Computed values

Calculations on Ca7Pt2Ag2 [Imm2, No. 44] with DFT-r2SCAN yield a width of hyperbolic range of 0.00 eV and a mean interband ε2 from 800 to 2500 nm of 34.
With DFT-r2SCAN, we obtain for ScAu2Al2 [I4/mmm, No. 139] a width of hyperbolic range of 0.00 eV and a mean interband ε2 from 800 to 2500 nm of 23.
With DFT-r2SCAN, we obtain for Y3Pd3InAl2 [Amm2, No. 38] a width of hyperbolic range of 0.00 eV and a mean interband ε2 from 800 to 2500 nm of 30.
Calculations on Ca2PdZn16 [R3m, No. 160] with DFT-r2SCAN yield a width of hyperbolic range of 0.00 eV and a mean interband ε2 from 800 to 2500 nm of 63.
With DFT-r2SCAN, we obtain for Zr4PdPt [Cmmm, No. 65] a width of hyperbolic range of 0.00 eV and a mean interband ε2 from 800 to 2500 nm of 38.
With DFT-r2SCAN, we obtain for Y3Ni8Al [R3m, No. 160] a width of hyperbolic range of 0.00 eV and a mean interband ε2 from 800 to 2500 nm of 47.
With DFT-r2SCAN, we obtain for MgAgZn2 [Pmmn, No. 59] a width of hyperbolic range of 0.00 eV and a mean interband ε2 from 800 to 2500 nm of 31.
Calculations on La5Ga2 [Ibam, No. 72] with DFT-r2SCAN yield a width of hyperbolic range of 0.00 eV and a mean interband ε2 from 800 to 2500 nm of 49.